At the rev-vdW-DF2//r²SCAN+rVV10 level, the reaction Al(Me2amd)2* + F* + H(Me2amd)(g) → Al(Me2amd)3* + HF(g) (Me2amd = N,N'-dimethylacetamidinate) at a top Al atom (originally bonded to 5 F) on alpha-AlF3 (01-12), 5-fold coordinated site (1.92 nm² slab cell) (remark: not checked against measurements; a state may be metastable) shows a ligand-uptake reaction energy of 0.87 eV.
At the ωB97M-V//r²SCAN+rVV10 level, the reaction Al* + F* + HCOOH(g) → Al(HCOO)* + HF(g) at a top Al atom (originally bonded to 3 O and 3 F) on fluorinated α-Al2O3(0001), θ(F) = 15.3 nm⁻² (1.37 nm² slab cell) (remark: not checked against measurements) shows a ligand-uptake reaction energy of 0.54 eV.
At the r²SCAN+rVV10 level, the reaction Hf(HCOO)* + Cl* + HCOOH(g) → Hf(HCOO)2* + HCl(g) at a top Hf atom (originally bonded to 4 O and 3 Cl) on Cl-covered monoclinic HfO2(-111), 9.2 Cl atoms/nm² (1.31 nm² slab cell) (remark: not checked against measurements; a state may be metastable; includes the strain of a crowded layer; may include a rearrangement of the surface) shows a ligand-uptake reaction energy of -0.94 eV.
At the r²SCAN+rVV10 level, the reaction Zr* + F* + Ga(NMe2)3(g) → Zr(NMe2)* + GaF(NMe2)2(g) at a top Zr atom (originally bonded to 6 F) on (100) face of β-ZrF4 (1.54 nm² slab cell) (remark: not checked against measurements) shows a ligand-uptake reaction energy of -0.11 eV.
At the r²SCAN+rVV10 level, the reaction Ni(hfac)* + Cl* + Hhfac(g) → Ni(hfac)2* + HCl(g) at the added Ni atom (originally bonded to 4 Cl) on NiCl2(10-14) with a single extra NiCl2 formula unit (1.44 nm² slab cell) (remark: not checked against measurements; crowded by its periodic images) shows a ligand-uptake reaction energy of -0.34 eV.
According to HSE06-D3(BJ)//r²SCAN+rVV10, the reaction In(CF3COO)2* + CF3COOH(g) → In(CF3COO)3* + H* (on O) at a top In atom (originally bonded to 5 O) on bare bixbyite In2O3(111) surface (1.78 nm² slab cell) (remark: not checked against measurements; a state may be metastable) has a ligand-uptake reaction energy of -1.71 eV.
According to RPBE//r²SCAN+rVV10, the reaction Zr(CO)* + CO(g) → Zr(CO)2* at a top Zr atom (originally bonded to 6 F) on (100) face of β-ZrF4 (1.54 nm² slab cell) (remark: not checked against measurements) has a ligand-uptake reaction energy of 0.36 eV.
At the rev-vdW-DF2//r²SCAN+rVV10 level, the reaction La(Me2amd)* + F* + H(Me2amd)(g) → La(Me2amd)2* + HF(g) (Me2amd = N,N'-dimethylacetamidinate) at a top La atom (originally bonded to 9 F) on LaF3(0001) surface (1.33 nm² slab cell) (remark: not checked against measurements; a state may be metastable) shows a ligand-uptake reaction energy of 0.84 eV.
At the RPBE//r²SCAN+rVV10 level, the reaction Zr(NMe2)* + F* + HNMe2(g) → Zr(NMe2)2* + HF(g) at a top Zr atom (originally bonded to already come out onto the surface, 6.4 Å from its site, and has 6 F) on fluorinated monoclinic ZrO2(-111) surface at a F coverage of 18.0 nm⁻² (rebuilt surface, 1.33 nm² simulation cell) (remark: not checked against measurements; includes a rearrangement of the surface; the surface has many rebuilt forms, and lower ones may exist; the surface is metastable, as it has a lower form) shows a ligand-uptake reaction energy of 1.37 eV.
According to ωB97M-V//r²SCAN+rVV10, the reaction Zn(acac)* + F* + Sn(acac)2(g) → Zn(acac)2* + SnF(acac)(g) at the added Zn atom (originally bonded to 5 F) on ZnF2(110) with one added ZnF2 unit (1.65 nm² cell) (remark: not checked against measurements) has a ligand-uptake reaction energy of -0.72 eV.
At the ωB97M-V//r²SCAN+rVV10 level, the reaction Hf(CH3)* + F* + Al(CH3)3(g) → Hf(CH3)2* + AlF(CH3)2(g) at a top Hf atom (originally bonded to 6 F) on non-crystalline HfF4 (1.39 nm² slab cell) (remark: not checked against measurements; one site of one small amorphous model) shows a ligand-uptake reaction energy of 0.29 eV.
According to HSE06-D3(BJ)//r²SCAN+rVV10, the reaction Ga* + F* + iPrOH(g) → Ga(OiPr)* + HF(g) at a top Ga atom (originally bonded to 3 F and 2 O) on fluorine-passivated β-Ga2O3(010) with 11.6 fluorine atoms per nm² (1.37 nm² slab cell) (remark: not checked against measurements; the surface is metastable, as it has a lower form) has a ligand-uptake reaction energy of -0.52 eV.